DFT results

When LiGaAsCl in I212121 (-1% biaxial strain in the (010) plane) is calculated with DFT-PBEsol, the calculated band gap is 1.08 eV.